Crystal  Symmetry  Case  Theory  Remark  Result
triclinic C5TaTi5  #2  neutral C monovacancy (site 3 of 3), 33-atom cell, from the pure elements  PBEsol  doubtful: it relaxed to a cell whose proportions differ from the given one's by over 8%  formation energy E_f 1.15 eV
tetragonal B2Mo2V  #127  -  r²SCAN  -  theoretical band gap E_g 0.00 eV
trigonal AgCl6KRu  #149  -  LDA  -  highest spin moment of any atom 1.198 Bohr magnetons
orthorhombic Cu2SSe2Si  #36  -  PET-OMAD-S (machine-learned potential)  -  formation energy -0.34 eV atom⁻¹